Computed values

Crystal & Symmetry & System & observed & Functional & Bulk modulus [GPa] \\
\hline
tetragonal AlBN2 & P-4m2 & -2% (110) biaxial strain & - & PBEsol & 291 \\
body-centered cubic niobium metal & - & - & bulk modulus = 170.2 GPa (bcc) & PBEsol & 183 \\
cubic Ag (elemental silver) & Fm-3m & under 9 GPa pressure & Ag (fcc, Fm-3m) at ambient pressure: bulk modulus = 100 GPa & PBEsol & 170 \\
tetragonal ordered Sn0.25Si0.75 & P-4m2 & uniaxial strain ε = -1.6% along [100] & - & PBEsol & 79 \\
A15 AuZr3 & - & - & - & PBEsol & 130 \\
rhombohedral ordered Hg0.5Cd0.5S & R3m & - & - & PET-OMAD-S (machine-learned potential) & 60 \\
tetragonal Al2InP2Sb & I-4m2 & - & - & PBEsol & 67 \\
carbon dioxide-V & - & - & bulk modulus = 136 GPa (V (partially collapsed β-cristobalite), EOS fit to 8-65 GPa data, XRD equation of state) & PBEsol & 146 \\